DFT results

Calculations on the N_{O} defect (site 1 of 3) in B-Ta2O5 in C2/c (10% N) with DFT-r2SCAN (remark: doubtful) yield a largest spin moment on one atom of 0.544 μB.
With DFT-PBEsol, we obtain for an orthorhombic HfTiSi4(110) slab in F222 (6.4 Å film) a density of states within about 0.2 eV of the Fermi level of 0.466 states/eV per atom.
With PET-OMat-S (machine-learned potential), we obtain for rhombohedral Hg4ZnSe5 in R3m an elastic constant C44 of 14.20 GPa, a Poisson's ratio (Hill average) of 0.336, a longitudinal speed of sound in a polycrystal of 2.991 km/s, a transverse speed of sound in a polycrystal of 1.486 km/s and an elastic Debye temperature of 161.0 K.
With PET-OMat-S (machine-learned potential), we obtain for orthorhombic IrNiSi2 in Pmc21 a lowest optical phonon at the zone centre (negative if imaginary) of 109.2 cm⁻¹.
Calculations on orthorhombic Ni2GeSi in Pmn21 with DFT-PBE yield a volume of 13.0 Å³/atom.
Calculations on a neutral Lu-on-Au antisite in LuAu2In in Fm-3m (32-atom cell) with DFT-PBE yield a density of states within about 0.4 eV of the Fermi level of 0.390 states/eV per atom.
With DFT-PBE, we obtain for a (110) slab of PbSe (about 15 Å thick, with Cd for the outermost Pb) an ionization energy of 4.71 eV.
Calculations on monoclinic Hf2ZrIn3C6 in P2/m with DFT-PBEsol yield a density of 9.179 g/cm³, a mean distance to the nearest neighbour of 2.317 Å, a lattice constant a of 5.652 Å, a lattice constant b of 3.373 Å, a lattice constant c of 8.209 Å and a β of the conventional cell of 91.39 °.
With PBEsol+D3(BJ), we obtain for hexagonal AuCu in P-6m2 a density of states within about 0.2 eV of the Fermi level of 0.266 states/eV per atom and a mean Fermi velocity of 12.97 10⁵ m/s.
With DFT-PBEsol, we obtain for a rhombohedral InAlAsSb(11-20) slab in R3m (6.4 Å film) a mean distance to the nearest neighbour of 2.570 Å, a distance between the film's outermost nuclei of 5.175 Å and a shortest distance between two atoms of 2.465 Å.
With DFT-PBEsol, we obtain for the Hg_{Al} defect (7-fold site) in trigonal EuGaAl2As in P3m1 (1 in 12) a lattice constant a of 4.234 Å, a lattice constant c of 7.041 Å, a mean distance from the doped site to its 7 nearest neighbours of 2.907 Å and a change in volume per atom of 1.292 %.
Calculations on trigonal WMoSeS3 in P3m1 with GFN1-xTB (tight binding) yield a volume of 17.7 Å³/atom.